DFT results

Ca2CuSe3 in P63/mcm was studied in DFT (r2SCAN), where its formation energy equals -1.35 eV/atom.

Cu3AlO6 in Pmma was studied in r²SCAN+U, where its density equals 5.39 g/cm³, its energy above competing phases equals 141 meV/atom and its states at Fermi level equals 0.09 per eV per atom.

Bi2O3 in P31c was studied in DFT (PBEsol), where its shear modulus equals 35 GPa and its Young's modulus equals 84 GPa. When Bi2O3 (β (tetragonal)) is measured, the Young's modulus is 90 GPa (490 nm film on fused quartz, (021) oriented, nanoindentation).

Ag3ScO3 in P-1 was studied in DFT (r2SCAN), where its formation energy equals -1.46 eV/atom.